Calculated properties

m-HfO2, palladium substituting for hafnium | DD-RSH-CAM (remark: less sure for a partly filled d or f shell) | (-3/-4) defect level above the top of the valence band 6.28 eV | (-3/-4) defect level below the bottom of the conduction band 0.51 eV
3C-SiC, manganese substituting for carbon | DD-RSH-CAM (remark: less sure for a partly filled d or f shell; this method missed its lab check) | (+2/+1) defect level above the top of the valence band 1.90 eV | (+2/+1) defect level below the bottom of the conduction band 0.54 eV
beta-Si3N4 in P63/m, iridium interstitial, μ_tot(q = +3) = 0 μB, μ_tot(q = +2) = 1 μB | DD-r2SCAN | (+3/+2) defect level above the top of the valence band 0.88 eV | (+3/+2) defect level below the bottom of the conduction band 6.07 eV